Simulation summary

Calculations on Ge3Cl8 [P2_1/c] with rSCAN yield a hole mass (harmonic mean over directions) of 1.414 m_e.
With PBE+D3(BJ), we obtain for WMo2S6 [Cm] (+1.5% biaxial strain in the (001) plane) a hole mass (harmonic mean over directions) of 0.742 m_e, an energy relative to the unstrained cell of 6.397 meV/atom and a mean in-plane stress, positive in tension of 4.085 GPa.